- the gas-phase ligand exchange Ir(C2H4)2Cp + AlCl3 → Ir(C2H4)2Cl + AlCpCl2: ωB97X-D3(BJ) R_Ir–C (reacting bond in reactant 1) 2.19 angstrom, MBO(Ir–C) for the reacting bond in the first reactant 1.98, first reactant's Hirshfeld charge on iridium 0.20 e, R_Al–Cl (reacting bond in reactant 2) 2.07 angstrom, Al–Cl Mayer bond order in the second reactant (reacting bond) 1.27, Hirshfeld partial charge on the Al atom of the second reactant 0.54 e
- reaction MoH2Cp2* → MoHCp2* + H* on Si-terminated tetragonal MoSi2(112) precovered with 15.7 Si per nm², 1.65 nm² surface supercell: r²SCAN+rVV10//rev-vdW-DF2 (remark: the same calculation in rev-vdW-DF2 missed its lab check on clean surfaces' barriers; the surface itself rearranges; the layer rearranges into a lower form than its reference; an adsorbed state may be short-lived; the barrier may be far too high, as the path may not begin at the reactant's lowest pose; the search may have missed a lower arrangement of the layer; the layer is metastable) forward activation barrier from the adsorbed reactant 1.27 eV
- monolayer phosphorene (free-standing) containing Br_P: rev-vdW-DF2 (remark: such values missed their lab check) acceptor ionization energy (0/−) 1.16 eV, (0/−) defect level below the bottom of the conduction band -0.37 eV, vacuum-referenced (0/-1) charge transition level -4.00 eV
- gaseous Mg(O2CH), name: (formato)magnesium: ωB97M-V//ωB97X-D3(BJ) Mg 3s contribution to the orbital occupied by the extra electron at the optimized anion geometry 79 %, O 2p contribution to the orbital occupied by the extra electron at the optimized anion geometry 6 %, fraction of the relaxed anion's excess-electron orbital outside the occupied free-atom shells 12 %, RMS orbital radius of the additional electron in the relaxed negative ion 2.3 angstrom